First-principles data

Calculations on an As dopant on a Sb site in Y2SbTe (space group P4/mmm) (1 in every 8 substituted) with DFT-LDA (remark: doubtful) yield an average DOS within approximately ±0.4 eV of the Fermi level of 0.340 states/eV per atom.